Simulation summary

| formula | space group | case | theory | remark | result |
|---|---|---|---|---|---|
| ScAl | #221 | Sc vacancy | r2SCAN | - | relaxation volume V_rel calculated with a supercell of 108 lattice sites -10.5 Å^3 |
| MgO | Fm-3m | B on Mg's site next to N on O's site, in its lowest form at each charge | r2SCAN | not checked against measurements | relaxation volume in charge state -2 with the Fermi level at the valence band maximum 15.6 Å^3; trace of the relaxation volume tensor for q = -2, EF at the CBM -4.0 Å^3; lower bound over defect orientations of the formation energy change per unit tensile biaxial strain in the (001) plane, charge -2, Fermi level at VBM -322 meV/%; (dE_f/dε_∥)_max over orientations, (001) biaxial strain, tension positive, q = -2, EF = E_VBM -176 meV/%; minimum ∂E_form/∂ε over orientations, uniaxial tension along [110] with lateral relaxation, charge state -2, Fermi level at Ev -153 meV/%; max. dE_f/dε over orientations (uniaxial stress ∥ [110], tensile ε > 0, q = -2, EF = E_VBM) -84 meV/% |
| hafnium monosilicide | #62 | Si antisite on the Hf site, most stable of the geometries considered | r2SCAN | - | relaxation volume V_rel calculated with a supercell of 96 lattice sites 1.2 Å^3; QTAIM charge of the Si antisite atom -0.16 e |
| MnP-type NiSi | Pnma | Ga on Ni's site next to a vacancy of Ni, in the lowest form on its migration path | r2SCAN | a rival form or path lies close; not checked against measurements | Ω_rel 2.4 Å^3 |
| zirconium silicate | #141 | H–vacancy complex (H_i–V_O), lowest-energy structure taken separately for each charge | HSE06 | not checked against measurements | relaxation volume in charge state -3 with the Fermi level at the valence band maximum 6.5 Å^3; trace of the relaxation volume tensor for q = -3, EF at the CBM -6.7 Å^3; formation energy shift per percent of tensile biaxial (001) strain, q = -3, at EF = EV -49 meV/%; minimum ∂E_form/∂ε over orientations, uniaxial tension along [100] with lateral relaxation, charge state -3, Fermi level at Ev -55 meV/%; max. dE_f/dε over orientations (uniaxial stress ∥ [100], tensile ε > 0, q = -3, EF = E_VBM) 8 meV/% |
| alpha-germanium | - | substitutional Y impurity, lowest-energy structure taken separately for each charge | DD-r2SCAN | - | relaxation volume in charge state -1 with the Fermi level at the valence band maximum 11.7 Å^3; trace of the relaxation volume tensor for q = -1, EF at the CBM 4.0 Å^3; formation energy shift per percent of tensile biaxial (001) strain, q = -1, at EF = EV -70 meV/%; minimum ∂E_form/∂ε over orientations, uniaxial tension along [110] with lateral relaxation, charge state -1, Fermi level at Ev -59 meV/%; max. dE_f/dε over orientations (uniaxial stress ∥ [110], tensile ε > 0, q = -1, EF = E_VBM) -10 meV/% |
| wurtzite zinc oxide | - | C in an interstitial position, at the lowest point of the migration energy curve | r2SCAN | a rival form or path lies close; not checked against measurements | relaxation volume in charge state +2 with the Fermi level at the valence band maximum 22.9 Å^3; trace of the relaxation volume tensor for q = +2, EF at the CBM 26.2 Å^3 |
| IGZO | #10 | vacancy–vacancy complex (V_Zn–V_O), cations ordered, energetically most favourable configuration at each charge | DD-r2SCAN | not checked against measurements | relaxation volume in charge state +2 with the Fermi level at the valence band maximum 2.4 Å^3; trace of the relaxation volume tensor for q = +2, EF at the CBM 9.8 Å^3; formation energy shift per percent of tensile biaxial (001) strain, q = +2, at EF = EV -42 meV/%; slope of defect formation energy vs. tensile strain, uniaxial stress along [100], charge +2, Fermi level at the valence band edge -83 meV/% |
| sinoite (disilicon dinitride oxide) | - | Sn in an interstitial position, at the lowest point of the migration energy curve | PBEsol | not checked against measurements | defect relaxation volume for q = 0 13.9 Å^3 |
| α-quartz silica | - | F–N complex (F_i–N_O), lowest-energy structure taken separately for each charge | HSEsol | not checked against measurements | relaxation volume in charge state +1 with the Fermi level at the valence band maximum 8.6 Å^3; trace of the relaxation volume tensor for q = +1, EF at the CBM 25.3 Å^3 |
| zincblende Si0.5Ge0.5 | - | vacancy–Ga complex (V_Si–Ga_Si), atomically ordered alloy, global-minimum geometry for each charge state q | DD-r2SCAN | not checked against measurements | defect relaxation volume for q = 0 -7.9 Å^3; minimum dE_f/dε over defect orientations for biaxial tensile strain in the (001) plane, charge state 0 18 meV/%; (dE_f/dε_∥)_max over orientations, (001) biaxial strain, tension positive, q = 0 128 meV/%; rate of change of the formation energy with uniaxial-stress tensile strain along [110], q = 0, lowest value over orientations -18 meV/%; rate of change of the formation energy with uniaxial-stress tensile strain along [110], q = 0, highest value over orientations 120 meV/% |
| monoclinic zirconia | #14 | Ga dopant on a Zr site, lowest-energy structure taken separately for each charge | HSE06 | not checked against measurements | relaxation volume in charge state -1 with the Fermi level at the valence band maximum -2.2 Å^3; trace of the relaxation volume tensor for q = -1, EF at the CBM -1.7 Å^3; formation energy shift per percent of tensile biaxial (001) strain, q = -1, at EF = EV 79 meV/%; slope of defect formation energy vs. tensile strain, uniaxial stress along [100], charge -1, Fermi level at the valence band edge -15 meV/% |
| zincblende gallium phosphide | - | Si in an interstitial position, at the lowest point of the migration energy curve | HSE06 | a rival form or path lies close; not checked against measurements | defect relaxation volume for q = 0 24.0 Å^3 |
| hcp ruthenium | #194 | substitutional In impurity | r2SCAN | the same calculation in PBEsol missed its lab check | Ω_rel 5.8 Å^3; dE_f/dε for biaxial strain in the (001) plane, tension positive -124 meV/%; strain derivative of the defect formation energy under uniaxial tension along [100] -46 meV/% |
| wurtzite aluminum nitride | #186 | K dopant on an Al site, lowest-energy structure taken separately for each charge | r2SCAN | not checked against measurements | relaxation volume in charge state -2 with the Fermi level at the valence band maximum 17.2 Å^3; trace of the relaxation volume tensor for q = -2, EF at the CBM 3.7 Å^3; formation energy shift per percent of tensile biaxial (001) strain, q = -2, at EF = EV -577 meV/%; slope of defect formation energy vs. tensile strain, uniaxial stress along [100], charge -2, Fermi level at the valence band edge -206 meV/% |
| monoclinic hafnium oxide | - | Si–F complex (Si_Hf–F_O), lowest-energy structure taken separately for each charge | r2SCAN | not checked against measurements | defect relaxation volume for q = 0 1.9 Å^3 |